{"compound": "bare Cu(111)", "system": "Ni atom (bonded to 4 C, and to 3 Cu of the surface) of intact adsorbed Ni(CO)4, coverage 1.14 per nm²", "method": "r2SCAN ΔSCF on r2SCAN+rVV10 geometries", "remark": "its lab check passed, but had no case like this; its calibration, in a metal, may not carry over; less sure for a transition metal in a compound", "binding energy of the Ni 2p3/2 photoemission line (zero at the Fermi level, calibrated using one measured line) [eV]": 854.27}
{"compound": "NiSi2 (nickel disilicide)", "space_group": "Fm-3m", "system": "Zn_Si", "method": "RPBE on r2SCAN geometries", "remark": "not checked against measurements", "Zn impurity formation energy, referenced to bulk Zn and bulk Si [eV]": -0.28}
{"compound": "restructured fluorinated β-phase Ga2O3(010) slab with bridging and terminal F, 0.7 O per square nanometre each swapped for 2 F", "system": "reaction O(surface) + F2(g) → 2 F(surface) + 1/2 O2(g), 1.37 nm² supercell", "method": "HSE06//r2SCAN+rVV10", "remark": "not checked against measurements; a rebuilt layer, which a real surface needn't reach", "mean ΔE_rxn from zero up to this coverage [eV]": -3.92}
{"compound": "TiN (titanium nitride)", "space_group": "Fm-3m", "system": "(100) cleavage with Mn replacing Ti atoms at the fracture plane, 1 Mn per 4 primitive 2D cells (2.79 nm⁻²), neutral cell, cleavage plane between layers 2.12 Å apart, both faces expose Ti and N", "method": "r2SCAN", "remark": "not checked against measurements", "change in relaxed work of separation per Mn atom (bulk-to-surface segregation energy, negative if embrittling) [eV]": -0.52, "relative change in relaxed work of separation with respect to the pure crystal [%]": -7.8, "relaxed cleavage energy (sum over both faces) [J/m^2]": 2.73}
{"compound": "orthorhombic antimony triselenide", "space_group": "Pnma", "system": "Ta_Sb, 4c Wyckoff site, 5 Se neighbors, mean distance 2.84 Å", "method": "DD-RSH-CAM", "remark": "unreliable, as a larger cell changes the relaxation energy greatly", "Franck–Condon relaxation energy on hole trapping by the +1 charge state [eV]": 0.09, "avg. phonon energy (h⁺ capture at q = +1) [meV]": 19}
{"compound": "TiC", "space_group": "Fm-3m", "system": "interstitial S, most stable site, S takes a site of C and pushes that atom out, S next to 6 Ti, host C displaced off the lattice sites, S taken from H2S with release of H2", "method": "r2SCAN", "remark": "not checked against measurements; the lowest interstitial has a host atom off its site, which may take a high barrier to reach; in the undisturbed crystal it would dissolve less, bind to vacancies much more strongly and perhaps move faster", "solution energy without ZPE correction [eV]": 3.28, "solution energy E_sol including zero-point energy [eV]": 3.22}
{"compound": "non-crystalline Ga-Zn oxide of metal composition Ga:Zn = 2:1", "system": "O atom (bonded to 3 Ga; 3.75 Å from the defect) at interstitial H (charge +1; as a hydroxyl; nearest metals Zn at 2.3 Å, Ga at 2.4 Å, Ga at 2.9 Å, Zn at 3.0 Å and Ga at 3.1 Å)", "method": "HSE06 on r2SCAN geometries", "remark": "such values missed their lab check; a learned potential made the glass; includes a lasting rearrangement of the glass", "nuclear quadrupole coupling constant C_Q of ¹⁷O [MHz]": 5.49}
{"compound": "Co(tmeda)Cl2/Zn(C2H5)2 thermal ALD of Co on Co(0001)", "system": "doses: 10 Pa for 2 s then 100 Pa for 10 s, with 5 s purges, tmeda: tetramethylethylenediamine", "method": "a mean-field microkinetic model on rev-vdW-DF2 (worse than guessing on published processes)", "remark": "this model missed its lab check; the model has no sink for the precursor's carbon, so any that stays limits growth; saturation is unsure, as dense layers rebuild the surface; the cycles deposit an excess of the co-reactant's metal, with solid C favoured; the outcome rests on a by-product's vapour pressure, which is very unsure", "net Co deposition per ALD cycle at 100 °C [atoms/nm²]": 0.00}
{"compound": "pre-reactive complex for the protonolysis reaction Ta(CH3O)2I3 + CH3OH → Ta(CH3O)3I2 + HI in the gas phase", "system": "spin multiplicity 1", "method": "ωB97X-D3(BJ)", "Ta-I bond length (bond that breaks during the reaction) [Å]": 2.76, "MBO(Ta–I) for the bond broken during the reaction": 0.90, "H-O bond length (bond that breaks during the reaction) [Å]": 0.97, "MBO(H–O) for the bond broken during the reaction": 0.90, "r_Ta–O (bond formed during the reaction) [Å]": 2.29, "Mayer bond order (MBO) of the Ta–O bond created during the reaction": 0.36}
{"compound": "amorphous In-Ga-Zn oxide (In:Ga:Zn = 5:1:6)", "system": "Zn atom (bonded to 5 O; 3.32 Å from the defect) at interstitial H (charge -1; as H on metal; nearest metals Zn at 1.7 Å, In at 1.9 Å, Zn at 2.2 Å, Zn at 3.3 Å and Zn at 3.3 Å)", "method": "LAK on r2SCAN geometries", "remark": "such values missed their lab check; a learned potential made the glass; usually not the lowest form at this charge", "⁶⁷Zn C_Q [MHz]": -25.5}
{"compound": "adsorbed AlFI2 on Al-terminated Ni2Al3(10-11)", "method": "rev-vdW-DF2", "remark": "this method missed its lab check", "adsorption energy ΔE_ads (exothermic negative) [eV]": -2.79, "formation energy taking Al(s), HF(g), HI(g) and H2(g) as the reference states [eV]": -5.83}
{"compound": "sulfur interfacial diffusion at the coincidence-lattice interface of Rh(111) against O-terminated SiO2 α-quartz (0001)", "system": "13:4 lattice match, 13.9° rotation, strains of -1.5% and -1.5% in SiO2", "method": "RPBE", "remark": "the same calculation in r2SCAN missed its lab check; an idealized interface", "migration energy of the substitutional sulfur–rhodium vacancy complex along [-101] [eV]": 2.03, "migration energy of the substitutional sulfur–rhodium vacancy complex along [1-21] [eV]": 2.03, "S interstitial/interstitialcy migration energy, [-101] direction [eV]": 0.97, "S interstitial/interstitialcy migration energy, [1-21] direction [eV]": 0.97}
{"compound": "amorphous In-Ga-Zn-O (In:Ga:Zn = 2:3:1)", "system": "O atom (bonded to 1 In and 2 Ga; to 1 In and 3 Ga without the defect; 2.60 Å from the defect) at an O vacancy holding one H (charge -1; as H on metal; the missing O was bonded to 1 In, 2 Ga and 1 Zn; nearest metals Zn at 1.6 Å, Ga at 2.0 Å, Ga at 2.1 Å, In at 2.5 Å and Ga at 2.9 Å)", "method": "r2SCAN", "remark": "not checked against measurements; a learned potential made the glass; it may ionize in a larger cell; metals trap two of the electrons, and in HSE06 such forms are almost never as stable as charge +1; without the cell's charged background, about 0.2 eV higher per unit of positive charge; with the core hole its sign may differ", "O 1s binding energy shift in the initial-state approximation, relative to the O mean in the pristine film [eV]": -0.25, "initial-state ΔBE(O 1s) vs. the same atom without the defect [eV]": 0.01}
{"compound": "Si dangling bond (Ge, O, Si back bonds) near the interface in HfO2/SiO2/Si0.5Ge0.5(001) strained to match Si", "system": "0.7 Å into the Si0.5Ge0.5 from interface 1, the upper (001) face of Si0.5Ge0.5 against SiO2, total charge +1, reaction: Si-H + H on an anion → bare Si + H2", "method": "HISS", "remark": "one path at one site in one model; the same calculation in HSE06 missed its lab check", "E_initial w.r.t. isolated dangling bond (q = 0) + H2(g) + hole at the Si0.5Ge0.5 VB edge [eV]": -0.11, "transition state (TS) energy with the zero set at the non-interacting neutral dangling bond, gas-phase H2 and Si0.5Ge0.5 valence-band-edge hole [eV]": 0.22, "energy of the final configuration relative to an isolated uncharged dangling bond, H2 in vacuum and a hole at the valence-band maximum of Si0.5Ge0.5 [eV]": 0.00}
{"compound": "the aqueous cleavage of the Ti-O bond of Ti(OH)3-OTi(OH)3 (a cluster model of TiO2) by NH3", "system": "3 further explicit waters, etchant at 1 mol/L, a path on which the metal first binds the new group", "method": "ωB97M-V/SMD//B3LYP-D4", "remark": "this method missed its lab check; includes the metal's uptake of water; the metal may hold too few waters; forms with a further bridge, which can be much lower, were left out", "electronic energy of the uncleaved intermediate with a new non-water group attached to the metal, relative to the sum of the isolated reactant energies [kJ/mol]": -97.3, "electronic energy of TS2 (Ti-O bond cleavage) relative to the separated reactants [kJ/mol]": -61.9}
{"compound": "SiH3CH3 on the Si-terminated (10-12) surface of TaSi2 precovered with 7.9 Br/nm²", "system": "supercell area of 1.53 nm²", "method": "RPBE//rev-vdW-DF2", "remark": "the layer has a lower arrangement that the search missed; may include a further rebuilding of the surface; a rough estimate, and no saddle; the path's top lies elsewhere", "barrier to passage of the molecule through the surface layer, measured from the gas phase [eV]": 2.25}